DFT results

Cd (space group Im-3m); LDA; density of states within about 0.2 eV of the Fermi energy 0.413 states/eV per atom